DFT results

SevenNet-0 (machine-learned potential) run on Ti2CuPdAl2 (C2/m, No. 12) finished: compression modulus = 126 GPa
PBEsol run on chalcopyrite lithium gallium selenide finished: compression modulus = 39 GPa